Calculated properties

wurtzite GaN (P63mc), Be on Ga's site next to Zn on Ga's site, charge -1, spin 1/2, about C1 symmetry, nucleus: Ga with 4 N at 1.94 to 1.97 Å, 3.45 Å from the atom with the most spin; PBEsol on HSE06 geometries; quadrupole coupling eQVzz/h of ⁶⁹Ga: -9.53 MHz; net spin on the atom (in its Voronoi cell): -0.001 electrons
β-Ga2O3 (C2/m), Ag on Ga's site, charge -1, spin 1/2, on the Ga site with 6 O at a mean 2.00 Å, about C1 symmetry, nucleus: Ga with 6 O at 1.90 to 2.09 Å, 3.08 Å from the atom with the most spin; r2SCAN on HSE06 geometries; quadrupole coupling eQVzz/h of ⁶⁹Ga: 7.66 MHz; net spin on the atom (in its Voronoi cell): -0.001 electrons